Computed values

DFT (PBEsol) gives the neutral cesium vacancy in MnNaCs2H6 (P-3m1) (relative to the pure elements, supercell of 30 atoms) a formation energy of 1.23 eV.

BLYP predicts that the neutral cadmium vacancy (site 3 of 3) in Cd3MgS3Se (P3m1) (relative to the pure elements, supercell of 32 atoms) (remark: doubtful: it includes the strain energy of another functional's geometry) has a formation energy of 2.83 eV.

DFT (r2SCAN) predicts that the neutral magnesium vacancy (next to 12 Mg) in BiMnMg14 (P-6m2) (relative to the pure elements, supercell of 32 atoms) (remark: doubtful) has a formation energy of 0.86 eV.

MACE-MPA-0 (machine-learned potential) gives a neutral N-on-C antisite in Zr2NbCN2 (I4/mmm) (30-atom cell, from the pure elements) a formation energy of -0.82 eV.

MS0 gives the neutral selenium vacancy (4-fold site) in Cr3Se4 (P-1) (28-atom host supercell, Cr-rich regime) (remark: doubtful: it includes the strain energy of another functional's geometry) a formation energy of 1.04 eV.

DFT (PBEsol) predicts that a neutral Ar interstitial in Ca4AuZn (P4/mmm) (24-atom cell, from the pure elements) has a formation energy of 2.53 eV.

PET-OMat-S (machine-learned potential) predicts that the neutral indium vacancy (next to 4 Sb) in Al3In3PSb5 (P3m1) (relative to the pure elements, supercell of 36 atoms) has a formation energy of 1.70 eV.

DFT (PBEsol) gives the neutral tellurium vacancy (8-fold site) in CeTe2 (P4/nmm) (24-atom host supercell, Ce-rich regime) a formation energy of -1.35 eV.

hybrid DFT (HSE06) gives a neutral interstitial oxygen atom in Ga6N5As (Cm) (relative to the pure elements, supercell of 24 atoms) (remark: doubtful: it includes the strain energy of another functional's geometry) a formation energy of -0.17 eV.

optB88-vdW predicts that the neutral scandium vacancy (next to 2 C and 1 O) in Sc8C3Se4O (R-3m) (relative to the pure elements, supercell of 32 atoms) (remark: doubtful: it includes the strain energy of another functional's geometry) has a formation energy of 3.52 eV.

hybrid DFT (HSE06) predicts that a neutral Si vacancy in Ta4CoSi (P4/mcc) (24-atom cell, from the pure elements) (remark: doubtful: it includes the strain energy of another functional's geometry) has a formation energy of 3.97 eV.

MACE-MPA-0 (machine-learned potential) gives a neutral interstitial carbon atom in AlRh2Mg (Fm-3m) (relative to the pure elements, supercell of 32 atoms) a formation energy of 2.41 eV.

DFT (PBEsol) gives the neutral phosphorus vacancy (6-fold site) in Ru6ScP4 (P-6m2) (relative to the pure elements, supercell of 33 atoms) a formation energy of 4.70 eV.

r2SCAN+D4+SOC predicts that a neutral silver antisite on the indium site in In2Ag3Au8 (Cmmm) (relative to the pure elements, supercell of 26 atoms) (remark: doubtful: it includes the strain energy of another functional's geometry) has a formation energy of 0.79 eV.

DFT (PBEsol) predicts that a neutral antimony antisite on the tellurium site in Ba4SbTe2Br (I4/mmm) (relative to the pure elements, supercell of 40 atoms) has a formation energy of 2.09 eV.

hybrid DFT (HSE06) predicts that the neutral oxygen vacancy (next to 3 Mg and 1 Ti) in TiMg4SiO8 (C2/m) (relative to the pure elements, supercell of 28 atoms) (remark: doubtful: it includes the strain energy of another functional's geometry) has a formation energy of 6.54 eV.

hybrid DFT (HSE06) gives a neutral Pt vacancy in BaPtSi3 (I4mm) (25-atom cell, from the pure elements) (remark: doubtful: it includes the strain energy of another functional's geometry) a formation energy of 3.61 eV.

hybrid DFT (HSE06) predicts that a neutral Ga-on-Al antisite (site 2 of 2) in Ga2Al3P5 (I-4m2) (50-atom cell, from the pure elements) has a formation energy of 0.44 eV.

mBEEF predicts that a neutral germanium antisite on the palladium site (next to 4 Ge, 4 Ni, 4 Pd and 1 Si) in Ni2Pd2GeSi (P4mm) (relative to the pure elements, supercell of 24 atoms) (remark: doubtful: it includes the strain energy of another functional's geometry) has a formation energy of 2.85 eV.

PET-MAD-S 1.6 (machine-learned potential) gives the neutral titanium vacancy in Pt2Mo5Ti (P-4m2) (relative to the pure elements, supercell of 32 atoms) a formation energy of 3.93 eV.

DFT (PBEsol) predicts that a neutral C interstitial in LaScNi2Sn2 (C2/m) (24-atom cell, from the pure elements) has a formation energy of 1.61 eV.

hybrid DFT (HSE06) gives the neutral nitrogen vacancy (site 2 of 5) in Al5InN5As (P3m1) (relative to the pure elements, supercell of 36 atoms) (remark: doubtful: it includes the strain energy of another functional's geometry) a formation energy of 6.06 eV.

DFT-LDA predicts that the neutral molybdenum vacancy (site 4 of 4) in Mo4S7Se (P3m1) (relative to the pure elements, supercell of 36 atoms) (remark: doubtful: it includes the strain energy of another functional's geometry) has a formation energy of 7.15 eV.

MACE-MPA-0+D3(BJ) (machine-learned potential) predicts that the neutral oxygen vacancy (site 2 of 8) in Sn5Cd4GeO16 (P-1) (relative to the pure elements, supercell of 52 atoms) has a formation energy of 3.49 eV.

r2SCAN+rVV10 gives a neutral Te vacancy (next to 3 Co and 2 Nb) in NbCo2Te3 (P21/m) (24-atom cell, from the pure elements) a formation energy of 2.67 eV.

SG4 gives the neutral aluminum vacancy in AlZn3Y4 (Pmmm) (relative to the pure elements, supercell of 32 atoms) (remark: doubtful: it includes the strain energy of another functional's geometry) a formation energy of 1.66 eV.

DFT (r2SCAN) predicts that a neutral boron antisite on the nickel site in Ni2HfB2 (I4/mmm) (relative to the pure elements, supercell of 25 atoms) has a formation energy of 1.24 eV.

DFT (PBEsol) gives a neutral strontium antisite on the barium site in WCoSrBaO6 (F-43m) (relative to the pure elements, supercell of 40 atoms) (remark: not the ground state) a formation energy of -0.03 eV.

rVV10 predicts that a neutral interstitial hydrogen atom in Bi3SbS2Te4 (P1) (relative to the pure elements, supercell of 30 atoms) has a formation energy of 0.68 eV.

MACE-MPA-0 (machine-learned potential) gives a neutral cobalt antisite on the aluminum site (next to 3 Al, 12 Co and 1 Nb) in Al2Co8NbTa (P3m1) (relative to the pure elements, supercell of 36 atoms) a formation energy of 0.90 eV.

r2SCAN+D3(BJ)-ATM predicts that a neutral Sc-on-Na antisite (site 2 of 2) in Na2LiScCl6 (R3) (40-atom cell, from the pure elements) (remark: doubtful: it includes the strain energy of another functional's geometry) has a formation energy of 1.17 eV.

r2SCAN+rVV10 gives a neutral Ge interstitial in Cd4SnGeO8 (C2/m) (28-atom cell, from the pure elements) a formation energy of 1.88 eV.